First-principles data

r2SCAN on HSE06 geometries gives a Mg-for-B substitution (Mg_B) in boron nitride (BN) (space group F-43m, #216) (charge +1, spin 1, about C3v symmetry, nucleus: N with 4 B at 1.55 to 1.57 Å, 2.37 Å from the atom with the most spin, mean of 3 alike) (remark: probably depends on the cell's size; in a test radical the isotropic part was over 25% off the all-electron value) an isotropic hyperfine parameter A_iso of ¹⁴N of 1.84 MHz and a dipolar hyperfine coupling T of ¹⁴N (A∥ = A_iso + 2T) of 1.24 MHz.
DFT-HSE06 predicts that a complex of a N-for-O substitution and a N-for-O substitution (N_O–N_O) in quartz-type germania (charge -1, spin 1/2, about C1 symmetry, nucleus: N with 2 Ge at 1.81 Å, part of the defect and with the most spin) (remark: this charge is never the stable one) has an isotropic hyperfine parameter A_iso of ¹⁴N of 27.0 MHz, a dipolar hyperfine coupling T of ¹⁴N (A∥ = A_iso + 2T) of 39.6 MHz, a ¹⁴N nuclear quadrupole coupling constant of -3.90 MHz, a quadrupole asymmetry parameter of 0.89, a net spin within the atom's Voronoi cell of 0.852 electrons and a spin-up minus spin-down s occupation in the atom's PAW sphere of 0.020 electrons.